First-principles data

According to DD-PBE0 on HSE06 geometries, the (As_N–As_N) defect complex in GaN (charge +1, spin 1/2, about Cs symmetry, nucleus: Ga with 4 N at 1.93 to 1.95 Å, 5.05 Å from the atom with the most spin, mean of 2 alike) has a ⁶⁹Ga quadrupole coupling constant of -5.88 MHz and a net spin within the atom's Voronoi cell of 0.005 electrons.